Calculations on SrMn₂Sb₂ (No. 164) with HSE (remark: not the ground state; doubtful: it relaxed to a cell whose proportions differ from the given one's by over 8%) yield a wavenumber of the lowest-lying optical phonon at the Brillouin zone centre (negative if imaginary) of 64.36 cm-1.
Calculations on Mg₂NiN₂ (No. 12) (+1.5% biaxial strain in the (001) plane) with PET-MAD-S 1.6 (machine-learned potential) yield a wavenumber of the lowest-lying optical phonon at the Brillouin zone centre (negative if imaginary) of 134.0 cm-1.
Calculations on CaVZnF₆ (No. 149) (on the lattice of SrVZnF6) with HSE yield a wavenumber of the lowest-lying optical phonon at the Brillouin zone centre (negative if imaginary) of 132.7 cm-1.
Calculations on Zr4W4Al3Ga (Amm2) with GGA-PBEsol yield a wavenumber of the lowest-lying optical phonon at the Brillouin zone centre (negative if imaginary) of -34.36 cm-1.
With PET-OMat-S+D3(BJ) (machine-learned potential), we obtain for CdSiS₃ (No. 148) a wavenumber of the lowest-lying optical phonon at the Brillouin zone centre (negative if imaginary) of 46.40 cm-1.
Calculations on germanium dioxide (No. 119) with GGA-PBEsol yield a wavenumber of the lowest-lying optical phonon at the Brillouin zone centre (negative if imaginary) of 15.45 cm-1.
Calculations on SnGeSi (C2/m) (-0.8% biaxial strain in the (100) plane) with r²SCAN yield a wavenumber of the lowest-lying optical phonon at the Brillouin zone centre (negative if imaginary) of 59.84 cm-1.
Calculations on Nb₂ReZn (No. 123) with HSEsol yield a wavenumber of the lowest-lying optical phonon at the Brillouin zone centre (negative if imaginary) of 143.7 cm-1.
With SevenNet-l3i5 (machine-learned potential), we obtain for NaAg2Cl3 (Immm) a wavenumber of the lowest-lying optical phonon at the Brillouin zone centre (negative if imaginary) of -79.81 cm-1.
Calculations on Ti₃Mo₂Pt (No. 123) (at 2 GPa) with HSE yield a wavenumber of the lowest-lying optical phonon at the Brillouin zone centre (negative if imaginary) of 60.27 cm-1.
With r²SCAN, we obtain for chalcopyrite copper aluminum disulfide (-3% biaxial strain in the (110) plane) a wavenumber of the lowest-lying optical phonon at the Brillouin zone centre (negative if imaginary) of 76.14 cm-1.
Calculations on zinc cyanamide (No. 122) with GGA-PBEsol yield a wavenumber of the lowest-lying optical phonon at the Brillouin zone centre (negative if imaginary) of 56.09 cm-1, an average κ_L at 300 K of 6.243 W m-1 K-1, a κ_L perpendicular to c at 300 K of 5.995 W m-1 K-1, a lattice thermal conductivity κ_L along c at 300 K of 6.741 W m-1 K-1 and an isotropic average of the lattice thermal conductivity tensor at 300 K in the absence of isotopic disorder of 6.333 W m-1 K-1.
Calculations on RhPt₂Cu (No. 47) (on the lattice of CoPt2Cu) with GGA-PBEsol yield a wavenumber of the lowest-lying optical phonon at the Brillouin zone centre (negative if imaginary) of 107.8 cm-1.
Calculations on AlBP₂ (No. 160) (at 4 GPa) with r²SCAN yield a wavenumber of the lowest-lying optical phonon at the Brillouin zone centre (negative if imaginary) of 140.7 cm-1, an average κ_L at 300 K of 77.67 W m-1 K-1, a κ_L perpendicular to c at 300 K of 77.76 W m-1 K-1, a lattice thermal conductivity κ_L along c at 300 K of 77.49 W m-1 K-1 and an isotropic average of the lattice thermal conductivity tensor at 300 K in the absence of isotopic disorder of 78.98 W m-1 K-1.
Calculations on aluminum nitride (No. 216) (+2.4% shear strain between [001] and [110]) with HSE yield a wavenumber of the lowest-lying optical phonon at the Brillouin zone centre (negative if imaginary) of 655.4 cm-1.
With GGA-PBEsol, we obtain for V4Fe (I4/m) (at 6 GPa) a wavenumber of the lowest-lying optical phonon at the Brillouin zone centre (negative if imaginary) of 199.0 cm-1.
Calculations on Mg6PtAg (I4/mmm) with GGA-PBEsol yield a wavenumber of the lowest-lying optical phonon at the Brillouin zone centre (negative if imaginary) of 49.73 cm-1.
With PET-MAD-S 1.6 (machine-learned potential), we obtain for ZnHgTeSe (No. 8) a wavenumber of the lowest-lying optical phonon at the Brillouin zone centre (negative if imaginary) of 20.81 cm-1.
With GGA-PBEsol, we obtain for Cu3Co (Pmmm) a wavenumber of the lowest-lying optical phonon at the Brillouin zone centre (negative if imaginary) of 122.7 cm-1.
Calculations on Sr₄NiPtCu₂P₄ (No. 44) (+2% biaxial strain in the (001) plane, other dimensions held) with r²SCAN yield a wavenumber of the lowest-lying optical phonon at the Brillouin zone centre (negative if imaginary) of 71.10 cm-1.
Calculations on Hf₂N₂Se (No. 194) (+0.75% biaxial strain in the (0001) plane) with HSE yield a wavenumber of the lowest-lying optical phonon at the Brillouin zone centre (negative if imaginary) of 51.47 cm-1.
With HSE, we obtain for Ni₃AgN (No. 221) (+3% biaxial strain in the (001) plane, other dimensions held) a wavenumber of the lowest-lying optical phonon at the Brillouin zone centre (negative if imaginary) of 131.6 cm-1.
Calculations on In₃P₂As (No. 156) with GGA-PBEsol yield a wavenumber of the lowest-lying optical phonon at the Brillouin zone centre (negative if imaginary) of 41.53 cm-1, an average κ_L at 300 K of 27.99 W m-1 K-1, a κ_L perpendicular to c at 300 K of 28.45 W m-1 K-1, a lattice thermal conductivity κ_L along c at 300 K of 27.07 W m-1 K-1 and an isotropic average of the lattice thermal conductivity tensor at 300 K in the absence of isotopic disorder of 28.08 W m-1 K-1.
Calculations on Al₃NPAs (No. 156) (at 16 GPa) with GGA-PBEsol yield a wavenumber of the lowest-lying optical phonon at the Brillouin zone centre (negative if imaginary) of 33.22 cm-1.
Calculations on Mo₂AlRh (No. 139) with HSE yield a wavenumber of the lowest-lying optical phonon at the Brillouin zone centre (negative if imaginary) of 152.0 cm-1.
Calculations on Li₅NI₂ (No. 71) with GGA-PBEsol yield a wavenumber of the lowest-lying optical phonon at the Brillouin zone centre (negative if imaginary) of 60.54 cm-1, a mean electronic dielectric constant ε_∞ of 4.357, an average κ_L at 300 K of 2.413 W m-1 K-1, an isotropic average of the lattice thermal conductivity tensor at 300 K in the absence of isotopic disorder of 2.423 W m-1 K-1 and a mean long-wavelength refractive index of 2.087.
With SevenNet-l3i5 (machine-learned potential), we obtain for Sc₂TiGa (No. 123) a wavenumber of the lowest-lying optical phonon at the Brillouin zone centre (negative if imaginary) of 111.4 cm-1.
With PET-OMAD-S (machine-learned potential), we obtain for L10 NbIr (+0.8% biaxial strain in the (110) plane) a wavenumber of the lowest-lying optical phonon at the Brillouin zone centre (negative if imaginary) of 145.2 cm-1.
With GGA-PBEsol, we obtain for strontium metatantalate (No. 12) (+1.2% shear strain between [100] and [010]) a wavenumber of the lowest-lying optical phonon at the Brillouin zone centre (negative if imaginary) of 102.4 cm-1, a mean electronic dielectric constant ε_∞ of 3.894 and a mean long-wavelength refractive index of 1.973.
Calculations on CdHgS₂ (No. 115) with CHGNet 0.3.0 (machine-learned potential) yield a wavenumber of the lowest-lying optical phonon at the Brillouin zone centre (negative if imaginary) of 24.79 cm-1.
With GFN1-xTB (tight binding), we obtain for GaAl3P3Sb (Cm) a wavenumber of the lowest-lying optical phonon at the Brillouin zone centre (negative if imaginary) of 36.87 cm-1.
With HSE, we obtain for CoIr₃Sb₄Te₄ (No. 146) (-1.2% biaxial strain in the (0001) plane) a wavenumber of the lowest-lying optical phonon at the Brillouin zone centre (negative if imaginary) of 94.44 cm-1.